Crystal	System	Theory	Minimum Cu–Cu bond length [angstrom]	Longest Cu-Cu bond distance [angstrom]	d(Cu–O_ads) [angstrom]
adsorbate-free Cu (111) facet	surface Cu atom (bonded to 9 Cu, and to O of the adsorbate; 0.1 Å above the adsorbate-free surface's top heavy atom) beside intact adsorbed Co(CO)3(NO), adsorbed at a surface density of 1.14 × 10¹⁴ per cm²	r2SCAN+rVV10	2.46	2.64	2.03